| Crystal | Symmetry | Functional | Result |
|---|---|---|---|
| Cu2MoNbTi2 | Pmma | r²SCAN | D_calc 7.63 g/cm^3; atomization energy per atom 4.98 eV atom⁻¹; N(E_F) 0.719 per eV per atom |
| UGa2O6 | Cm | r2SCAN+rVV10 | D_calc 7.26 g/cm^3; atomization energy per atom 5.77 eV atom⁻¹ |